Calculated properties

## Ga7Sb5As2 (#160)
PET-MAD-S 1.6 (machine-learned potential) results
elastic stiffness coefficient c44: 28.99 GPa
νH: 0.246
Vickers hardness predicted by an empirical model: 4.910 GPa
longitudinal wave velocity of the polycrystalline aggregate: 4.210 km s⁻¹
transverse sound velocity vt of the polycrystalline aggregate: 2.443 km s⁻¹
θD from elastic constants: 268.6 K

## SrAuSb (#187)
SevenNet-l3i5 (machine-learned potential) results
elastic stiffness coefficient c44: 9.36 GPa
νH: 0.328
longitudinal wave velocity of the polycrystalline aggregate: 2.748 km s⁻¹
transverse sound velocity vt of the polycrystalline aggregate: 1.389 km s⁻¹
θD from elastic constants: 150.0 K